Q: What does PET-OMat-S (machine-learned potential) give for tetragonal Fe7Pt3PdNi3 (P4mm) (using the Fe7Co3PdNi3 cell parameters)?
A: The bulk modulus is 298 GPa.

Task: estimate the MACE-MPA-0 (machine-learned potential) result for orthorhombic TaMn4PtC2 (Immm).
Answer: bulk modulus 198 GPa